DFT results

With r2SCAN meta-GGA, we obtain for B₃Cr (space group No. 166) an E_form of -0.19 eV atom⁻¹.
Calculations on N₂SeTi₂ (space group No. 164) with r2SCAN meta-GGA yield an E_form of -1.51 eV atom⁻¹.
Calculations on VHfWC3 (space group P-3m1) with r2SCAN+SOC yield an E_form of -0.49 eV atom⁻¹.
With DFT (PBEsol), we obtain for NY₂ (space group No. 166) an E_form of -1.19 eV atom⁻¹.
With r2SCAN meta-GGA, we obtain for In2Ga5P7 (space group R3m) an E_form of -0.45 eV atom⁻¹.
With r2SCAN+D3(BJ), we obtain for Mg₆S₅Te (space group No. 8) an E_form of -1.47 eV atom⁻¹.
Calculations on InO₂SY (space group No. 99) with SevenNet-l3i5+D3(BJ) (machine-learned potential) yield an E_form of -2.25 eV atom⁻¹.
With r2SCAN+D3(BJ)-ATM, we obtain for AgPd₂Zn (space group No. 123) an E_form of -0.38 eV atom⁻¹.
Calculations on Lu₂S (space group No. 129) with SG4 yield an E_form of -1.26 eV atom⁻¹.
With HSE06 hybrid DFT, we obtain for Au2GaAlSe4 (space group I-42m) an E_form of -0.47 eV atom⁻¹.
With vdW-DF2, we obtain for Au₄LaPd (space group No. 216) (remark: doubtful: it includes the strain energy of another functional's geometry) an E_form of -0.38 eV atom⁻¹.
With r2SCAN+D3(BJ)-ATM, we obtain for AsGa₂In₂Sb₃ (space group No. 25) an E_form of -0.23 eV atom⁻¹.
With DFT-LDA, we obtain for S₅Se₂Sn₃TaTe (space group No. 6) (remark: doubtful: it includes the strain energy of another functional's geometry) an E_form of -0.52 eV atom⁻¹.
With vdW-DF-cx, we obtain for Ti6CN5 (space group P-31m) (remark: doubtful: it includes the strain energy of another functional's geometry) an E_form of -1.88 eV atom⁻¹.
With DFT-LDA, we obtain for HgMgO₃Zn (space group No. 10) (remark: doubtful: it includes the strain energy of another functional's geometry) an E_form of -1.72 eV atom⁻¹.
Calculations on Al₂Ni₃Ti₂Zn (space group No. 115) with r2SCAN+rVV10 yield an E_form of -0.55 eV atom⁻¹.
Calculations on C₅Mo₂W₂Zr (space group No. 156) with WC (remark: doubtful: it includes the strain energy of another functional's geometry) yield an E_form of -0.22 eV atom⁻¹.
With PBEsol+D3(BJ), we obtain for BaO₄Sr₃ (space group No. 65) an E_form of -2.90 eV atom⁻¹.
With r2SCAN+D3(BJ)-ATM+SOC, we obtain for MgCd3Hg2Se6 (space group P3m1) an E_form of -0.70 eV atom⁻¹.
With HSE06 hybrid DFT, we obtain for LaO₁₂Ta₂Y₄ (space group No. 8) an E_form of -3.45 eV atom⁻¹.
With r2SCAN-L, we obtain for AuBr₇PbSn (space group No. 1) an E_form of -0.79 eV atom⁻¹.
With MS1, we obtain for CaPt₃Ti₂ (space group No. 123) (remark: doubtful: it includes the strain energy of another functional's geometry) an E_form of -0.93 eV atom⁻¹.
With optPBE-vdW, we obtain for AlBaCdGa₂ (space group No. 119) an E_form of -0.40 eV atom⁻¹.
With optPBE-vdW, we obtain for Cu₄La₃LuO₄ (space group No. 107) an E_form of -1.97 eV atom⁻¹.
With BEEF-vdW, we obtain for Ta2VN3 (space group P63/mmc) an E_form of -0.86 eV atom⁻¹.
Calculations on C₃Si₂Sn₃ (space group No. 42) with r2SCAN meta-GGA yield an E_form of 0.62 eV atom⁻¹.
Calculations on I₆LaNa₂Tl (space group No. 146) with DFT-LDA (remark: doubtful: it includes the strain energy of another functional's geometry) yield an E_form of -1.47 eV atom⁻¹.
With rMS-RPBEl, we obtain for Cu₃In₂Mg (space group No. 164) (remark: doubtful: it includes the strain energy of another functional's geometry) an E_form of -0.02 eV atom⁻¹.
Calculations on Li₃O₄Ta (space group No. 12) with RPA@r2SCAN yield an E_form of -2.64 eV atom⁻¹.
With SOGGA, we obtain for Mg₂O₄Zr (space group No. 55) an E_form of -2.95 eV atom⁻¹.
With r2SCAN meta-GGA, we obtain for Sc3GaO6 (space group P-3m1) an E_form of -3.20 eV atom⁻¹.
Calculations on As₄Li₄Mg₃Zn (space group No. 215) with DFT (PBEsol) yield an E_form of -0.67 eV atom⁻¹.